[r2SCAN+rVV10] hydroxylated hexagonal La2O3(0001) (rearranged, surface OH) with 5.0 HCl/nm² adsorbed, simulation cell with a 1.20 nm² cross-section parallel to the surface (remark: a rebuilt layer, which a real surface needn't reach; from a provisional projection): average ICOHP per intact O–La backbond prior to modification, for raised surface O coordinated to 1 added H = -3.88 eV, average ICOHP of the intact O–La back bonds after modification for a lifted surface O atom bonded to 1 added H = -2.44 eV